DFT results

Formula; Symmetry; Case; Theory; Remark; Mean electron effective mass [electron masses]
MgZn₃O₄; P3m1, #156; (101̄0)-plane biaxial strain: -0.5%; DFT (PBEsol); -; 0.21
MgLiP; Pnma, #62; -; DFT (PBE); -; 0.31
InGa₂BN₄; Cm, #8; 20 GPa; PBE+D3(BJ); -; 0.26
Pb₂AlNbO₆; P4/mmm, #123; -; DFT (PBE); doubtful; 0.40
PbHgSSe; Pmm2, #25; -; r2SCAN meta-GGA; -; 0.25
PbGeSi₄N₈; Pm, #6; -; DFT-LDA; -; 0.53
alpha-plumbous fluoride; -; (001)-plane biaxial strain: +2.4%; vdW-DF-cx; -; 0.87
CsYCdN₂; P4̄m2, #115; -; DFT (PBEsol); doubtful: the gap is so narrow that the bands may be inverted; 0.23
Mo2SeS3; -; sheet, +1.6% uniaxial strain along a shortest lattice vector, other dimensions held; PW91; -; 0.47
Mg₃F₂Br₄; I4/mmm, #139; (001)-plane biaxial strain: +2.4%; GLLB-SC; -; 0.44
CdMg₄S₅; R3m, #160; -; r2SCAN meta-GGA; -; 0.28
rock-salt SrS; Fm-3m; -; GLLB-SC; -; 0.46